## K3AgCl4 [Pm-3m]
r²SCAN results
remark: doubtful: it includes the strain energy of another functional's geometry
energy of mixing ΔE_mix (reference states: AgCl and KCl, both in space group Fm-3m): 56.82 meV/atom